{"compound": "the reaction MoF6(g) + SiH2I2(g) → Mo(s) + SiF4(g) + 2 HF(g) + 2 I(g)", "method": "CCSD(T) with measured sublimation enthalpies", "enthalpy change of the reaction at 298 K [eV]": -3.03}
{"compound": "reaction Ru(dmbd)(CO)3(g) + 15 O3(g) → Ru(s) + 9 CO2(g) + 5 H2(g) + 15 O2(g)", "system": "dmbd: 2,3-dimethylbutadiene", "method": "ωB97M(2) with measured sublimation enthalpies", "remark": "the same calculation in ωB97M-V missed its lab check", "enthalpy change of the reaction at 298 K [eV]": -58.69}